Simulation summary

formula  system  theory  remark  result
4-layer stack of InSe in AbbA CaaC AccA CaaC stacking  stacking notation starts at the bottom, capitals mark anions  r2SCAN+rVV10  -  spacing between the facing atomic planes of layers 1 and 2 (from the bottom) 3.121 Å; spacing between the facing atomic planes of layers 2 and 3 (from the bottom) 3.163 Å; spacing between the facing atomic planes of layers 3 and 4 (from the bottom) 3.169 Å
5-layer stack of MoS2 in AbA BcB CbC BcB AbA stacking  stacking notation starts at the bottom, capitals mark anions  rev-vdW-DF2  not checked against measurements  spacing between the facing atomic planes of layers 1 and 2 (from the bottom) 3.017 Å; spacing between the facing atomic planes of layers 2 and 3 (from the bottom) 3.041 Å; spacing between the facing atomic planes of layers 3 and 4 (from the bottom) 3.041 Å; spacing between the facing atomic planes of layers 4 and 5 (from the bottom) 3.017 Å
5-layer stack of WSe2 in AbA CaC AbA BaB AcA stacking  stacking notation starts at the bottom, capitals mark anions  r2SCAN+rVV10  -  spacing between the facing atomic planes of layers 1 and 2 (from the bottom) 3.279 Å; spacing between the facing atomic planes of layers 2 and 3 (from the bottom) 3.271 Å; spacing between the facing atomic planes of layers 3 and 4 (from the bottom) 3.258 Å; spacing between the facing atomic planes of layers 4 and 5 (from the bottom) 3.279 Å
7-layer stack of BN in Ab Bc Ca Ab Bc Ca Ab stacking  stacking notation starts at the bottom, capitals mark anions  r2SCAN+rVV10  -  spacing between the facing atomic planes of layers 1 and 2 (from the bottom) 3.277 Å; spacing between the facing atomic planes of layers 2 and 3 (from the bottom) 3.263 Å; spacing between the facing atomic planes of layers 3 and 4 (from the bottom) 3.260 Å; spacing between the facing atomic planes of layers 4 and 5 (from the bottom) 3.260 Å; spacing between the facing atomic planes of layers 5 and 6 (from the bottom) 3.263 Å; spacing between the facing atomic planes of layers 6 and 7 (from the bottom) 3.277 Å
AbA CaC AcA configuration of a WSe$_{2}$/MoSe$_{2}$/WSe$_{2}$ heterostack (bottom → top)  stacking written from the bottom layer up, anion sites capitalized, lattice mismatch fully accommodated by strain  optB86b-vdW  not checked against measurements  spacing between the facing atomic planes of layers 1 and 2 (from the bottom) 3.186 Å; spacing between the facing atomic planes of layers 2 and 3 (from the bottom) 3.180 Å
multilayer WS$_{2}$ with 6 layers in AbA–BcB–AbA–BcB–AbA–BcB registry  stacking notation starts at the bottom, capitals mark anions  r2SCAN+rVV10  -  spacing between the facing atomic planes of layers 1 and 2 (from the bottom) 3.132 Å; spacing between the facing atomic planes of layers 2 and 3 (from the bottom) 3.120 Å; spacing between the facing atomic planes of layers 3 and 4 (from the bottom) 3.119 Å; spacing between the facing atomic planes of layers 4 and 5 (from the bottom) 3.120 Å; spacing between the facing atomic planes of layers 5 and 6 (from the bottom) 3.132 Å
4-layer stack of MoSi2N4 in AbBcBbA BcCaCcB CaAbAaC AbBcBbA stacking  stacking notation starts at the bottom, capitals mark anions  r2SCAN+rVV10  -  spacing between the facing atomic planes of layers 1 and 2 (from the bottom) 2.991 Å; spacing between the facing atomic planes of layers 2 and 3 (from the bottom) 2.988 Å; spacing between the facing atomic planes of layers 3 and 4 (from the bottom) 2.991 Å
stack of α-In2Se3-type Ga2Se3 (fourfold side up), α-In2Se3-type Ga2Se3 (fourfold side down) and α-In2Se3-type Ga2Se3 (fourfold side down) (bottom to top) in AcBbA BcCaB CaAbC stacking  stacking notation starts at the bottom, capitals mark anions  rev-vdW-DF2  not checked against measurements; rough, as the gap is nearly or fully closed  spacing between the facing atomic planes of layers 1 and 2 (from the bottom) 3.217 Å; spacing between the facing atomic planes of layers 2 and 3 (from the bottom) 3.104 Å
stack of α-In2Se3-type In2S3 (fourfold side down), α-In2Se3-type In2S3 (fourfold side up) and α-In2Se3-type In2S3 (fourfold side down) (bottom to top) in AbBcA BaCcB CaAbC stacking  stacking notation starts at the bottom, capitals mark anions  r2SCAN+rVV10  not checked against measurements  spacing between the facing atomic planes of layers 1 and 2 (from the bottom) 2.985 Å; spacing between the facing atomic planes of layers 2 and 3 (from the bottom) 3.021 Å
5-layer stack of GaS in AbbA BccB AbbA BccB AbbA stacking  stacking notation starts at the bottom, capitals mark anions  rev-vdW-DF2  not checked against measurements  spacing between the facing atomic planes of layers 1 and 2 (from the bottom) 3.127 Å; spacing between the facing atomic planes of layers 2 and 3 (from the bottom) 3.130 Å; spacing between the facing atomic planes of layers 3 and 4 (from the bottom) 3.130 Å; spacing between the facing atomic planes of layers 4 and 5 (from the bottom) 3.127 Å
4-layer stack of H-MoTe2 in AbA BaB AbA BaB stacking  stacking notation starts at the bottom, capitals mark anions  r2SCAN+rVV10  -  spacing between the facing atomic planes of layers 1 and 2 (from the bottom) 3.529 Å; spacing between the facing atomic planes of layers 2 and 3 (from the bottom) 3.526 Å; spacing between the facing atomic planes of layers 3 and 4 (from the bottom) 3.529 Å
a stack of MoS2, MoS2 and WS2 (bottom to top) in AbA BaB AbA stacking  sites lettered from the bottom, anions in capitals, strained to a common lattice  optB86b-vdW  not checked against measurements  spacing between the facing atomic planes of layers 1 and 2 (from the bottom) 3.057 Å; spacing between the facing atomic planes of layers 2 and 3 (from the bottom) 3.062 Å
a 4-layer stack of GaSe in AbbA BccB CaaC AbbA stacking  sites lettered from the bottom, anions in capitals  optB86b-vdW  not checked against measurements  spacing between the facing atomic planes of layers 1 and 2 (from the bottom) 3.213 Å; spacing between the facing atomic planes of layers 2 and 3 (from the bottom) 3.209 Å; spacing between the facing atomic planes of layers 3 and 4 (from the bottom) 3.212 Å
5-layer MoSe$_{2}$ van der Waals homostructure with an AbA/BcB/CaC/AbA/BcB stacking pattern  stacking notation starts at the bottom, capitals mark anions  r2SCAN+rVV10  -  spacing between the facing atomic planes of layers 1 and 2 (from the bottom) 3.250 Å; spacing between the facing atomic planes of layers 2 and 3 (from the bottom) 3.244 Å; spacing between the facing atomic planes of layers 3 and 4 (from the bottom) 3.244 Å; spacing between the facing atomic planes of layers 4 and 5 (from the bottom) 3.250 Å
3-layer stack of WSi2N4 in AbBcBbA BaAcAaB AbBcBbA stacking  stacking notation starts at the bottom, capitals mark anions  rev-vdW-DF2  not checked against measurements  spacing between the facing atomic planes of layers 1 and 2 (from the bottom) 2.892 Å; spacing between the facing atomic planes of layers 2 and 3 (from the bottom) 2.892 Å